## defect complex of an oxygen vacancy and an added nitrogen atom near the a-HfO$_{2}$/a-InGaZn$_{4}$O$_{7}$ heterointerface, 0.6 Å into the amorphous InGaZn4O7 from interface 1
HSE06 hybrid DFT results
remark: one site in one model; shallow levels aren't counted; its depth differs with its charge
stable charge state q at E$_{F}$ = E$_{V}$ (amorphous InGaZn$_{4}$O$_{7}$): 2 e
most stable charge state when E$_{F}$ lies at the CBM of a-InGaZn$_{4}$O$_{7}$: -1 e

## near-interface oxygen vacancy in a-Al$_{2}$O$_{3}$/a-InGaZn$_{4}$O$_{7}$, 3.8 Å into the amorphous InGaZn4O7 from interface 2, at a site bonded to 1 Ga + 1 In + 1 Zn
HSE06 hybrid DFT results
remark: one site in one model; shallow levels aren't counted; the defect moves or rebonds away from this site; a nearby site is lower; a lower state of another sort isn't counted; a lower structure may be missing
stable charge state q at E$_{F}$ = E$_{V}$ (amorphous InGaZn$_{4}$O$_{7}$): 2 e
most stable charge state when E$_{F}$ lies at the CBM of a-InGaZn$_{4}$O$_{7}$: 0.00 e